Calculated properties

compound & method & shortest Ni–P distance [angstrom] & shortest Ba–P distance [angstrom] \\
\hline
tetragonal BaNi$_2$P$_4$ & r²SCAN & 2.21 & 3.28 \\